- gaseous P(NH2)2, name: diamidophosphorus: ωB97X-D3(BJ) P–N distance (center to ligand) 1.704 Å, N–P–N angle 96 deg
- gaseous P(NMe2), name: (dimethylamido)phosphorus: ωB97X-D3(BJ) P–N separation 1.641 Å